compound & symmetry & system & method & remark & result \\
\hline
Ca$_2$SbAt & R$\bar{3}$m & - & HSE & - & calculated widest gap near the Fermi level 1.742 eV; calculated gap between filled and empty levels 1.742 eV \\
Ag$_4$GeSb$_3$Te$_8$ & R$\bar{3}$m & - & OFR2 & - & density of states within about 0.4 eV of the Fermi level 0.308 states/eV per atom \\
SbSeCl & R$\bar{3}$m & freestanding sheet, 2-layer-thick film & HSE06+D3 & - & ionization energy 6.24 eV \\
CuZn$_2$P$_2$O$_8$ & P$\bar{1}$ & - & DD-r2SCANH & - & calculated gap between filled and empty levels 5.633 eV; largest spin moment on one atom 0.812 μB \\
fcc nickel & - & In on a lattice site ($\mathrm{In_{Ni}}$), 1-in-27 replacement & HSE & doubtful: the cells may be in different spin or electronic states, so their differences needn't come from the stated change & density of states within about 0.4 eV of the Fermi level 0.326 states/eV per atom; spin polarisation near the Fermi level -50.79 %; net spin moment of the cell 21.9 μB; largest spin moment on one atom 0.982 μB \\
ScSeCl & Pmmn & freestanding sheet, 3-layer-thick film & LDA & - & calculated band gap 1.33 eV \\
GeSi$_{13}$ & Cm & substitutional As impurity at the Si site ($\mathrm{As_{Si}}$) (site 7 of 7), 1-in-65 replacement & HSE & - & substitution energy 0.57 eV \\
FeCo$_5$(10$\bar{1}$0) surface & P$\bar{3}$m1 & 13.6 Å thin film & GGA-PBEsol & - & mean distance to the nearest neighbour 2.396 Å; distance between the film's outermost nuclei 11.47 Å; shortest distance between two atoms 2.389 Å \\